Computed values

Calculations on a (0 1 0)-oriented surface of GeO2 [Pna21] (7.2-Å-thick slab) with r2SCAN+rVV10 yield an E_vac − E_VBM of 8.13 eV. With HSE12, we obtain for a (0 1 0)-oriented surface of In2AlAs2Sb [Cm] (6.5-Å-thick slab) an E_vac − E_VBM of 5.43 eV. Calculations on a (1 0 0)-oriented surface of Cs2PdS2 [Cmc21] (7.4-Å-thick slab) with DFT (PBEsol) yield an E_vac − E_VBM of 2.76 eV. Calculations on a (0 1 0)-oriented surface of Ti2Se3 [P21/m] (5.3-Å-thick slab) with r2SCAN+D3(BJ) yield an E_vac − E_VBM of 4.91 eV. With HSE06 hybrid DFT, we obtain for a (11-20)-oriented surface of GaAlPAs [P3m1] (7.8-Å-thick slab) an E_vac − E_VBM of 5.95 eV. Calculations on a (1 0 0)-oriented surface of Ag3PSe4 [Pmn21] (3.9-Å-thick slab) with HLE17 yield an E_vac − E_VBM of 6.48 eV. With r2SCAN meta-GGA, we obtain for a (1 0 0)-oriented surface of ordered PbSe0.5Te0.5 [I41/amd] (9.4-Å-thick slab) an E_vac − E_VBM of 4.55 eV. With r2SCAN meta-GGA, we obtain for the (11-20) surface of NaBC [P63/mmc] (8.4 Å film) an E_vac − E_VBM of 3.16 eV. Calculations on a (11-20)-oriented surface of BiInO3 [R3c] (8.8-Å-thick slab) with DFT-LDA yield an E_vac − E_VBM of 6.45 eV. With r2SCAN+SOC, we obtain for a (1 0 0)-oriented surface of KTlS [P21/m] (11.1-Å-thick slab) an E_vac − E_VBM of 3.55 eV. Calculations on a (11-20)-oriented surface of LiBa2CuP2 [P-6m2] (10.7-Å-thick slab) with HLE16 yield an E_vac − E_VBM of 3.49 eV. With DFT (PBEsol), we obtain for a (0 1 0)-oriented surface of CuCd2InSe4 [Cm] (4.2-Å-thick slab) an E_vac − E_VBM of 5.22 eV. Calculations on a (1 1 0)-oriented surface of Ba2CaSeO6 [Fm-3m] (5.8-Å-thick slab) with HISS+SOC yield an E_vac − E_VBM of 6.21 eV. Calculations on a (1 1 0)-oriented surface of ordered Sr0.8Ca0.2O [I4/m] (11.3-Å-thick slab) with r2SCAN+D4 yield an E_vac − E_VBM of 3.50 eV. With GAM, we obtain for the (010) surface of CuHgSI [Pna21] (4.2 Å film) an E_vac − E_VBM of 5.47 eV. With DFT (PBEsol), we obtain for a (1 0 0)-oriented surface of Zn5S2SeTe2 [I-4m2] (8.1-Å-thick slab) an E_vac − E_VBM of 5.15 eV. With BEEF-vdW, we obtain for the (100) surface of NiSeO3 [Pnma] (11.7 Å film) (remark: not the ground state) an E_vac − E_VBM of 6.91 eV. With HSE06 hybrid DFT, we obtain for a (0 1 0)-oriented surface of InGa4As4Sb [Cm] (4.1-Å-thick slab) an E_vac − E_VBM of 5.52 eV. Calculations on a (1 0 0)-oriented surface of ordered FrBr0.8I0.2 [Immm] (7.9-Å-thick slab) with TASK yield an E_vac − E_VBM of 5.33 eV. Calculations on the (010) surface of Tl2HgSe2 [Pbam] (22.8 Å film) with r2SCAN meta-GGA yield an E_vac − E_VBM of 5.27 eV. Calculations on a (1 0 0)-oriented surface of SrO2 [Cmcm] (10.3-Å-thick slab) with DFT (PBEsol) yield an E_vac − E_VBM of 4.04 eV. Calculations on a freestanding sheet of CaGe2As2 [R-3m] (layer number N = 1) with HSEsol yield an E_vac − E_VBM of 4.80 eV. With WC, we obtain for a (0 0 1)-oriented surface of LaBrI2 [P21/m] (22.5-Å-thick slab) an E_vac − E_VBM of 6.54 eV. Calculations on a freestanding sheet of Hf3Se4Te2 [C2/m] (layer number N = 1) with r2SCAN meta-GGA yield an E_vac − E_VBM of 5.16 eV. Calculations on a (1 0 0)-oriented surface of ScCuSSe [C2/m] (18.6-Å-thick slab) with DFT (PBEsol) yield an E_vac − E_VBM of 4.72 eV. With HSE06 hybrid DFT, we obtain for a (11-20)-oriented surface of Mg2NiO3 [P-3m1] (8.9-Å-thick slab) an E_vac − E_VBM of 5.20 eV. With DFT (PBEsol), we obtain for the (100) surface of CaTiF6 [C2/m] (4.1 Å film) an E_vac − E_VBM of 8.98 eV. With EV93, we obtain for a (0 1 0)-oriented surface of ScO2 [C2/m] (10.1-Å-thick slab) an E_vac − E_VBM of 4.10 eV. With HSE06 hybrid DFT, we obtain for a (11-20)-oriented surface of BaMgBiH [P3m1] (12.0-Å-thick slab) an E_vac − E_VBM of 4.45 eV. With BEEF-vdW, we obtain for a (1 0 0)-oriented surface of ScBiSe3 [P21/m] (13.0-Å-thick slab) an E_vac − E_VBM of 6.29 eV. With HSE06 hybrid DFT, we obtain for the (010) surface of Sr2ZnNBi [P21/m] (4.2 Å film) an E_vac − E_VBM of 2.70 eV. With DFT (PBEsol), we obtain for a (0 1 0)-oriented surface of Ca2MgWN4 [Pmn21] (12.8-Å-thick slab) an E_vac − E_VBM of 3.08 eV.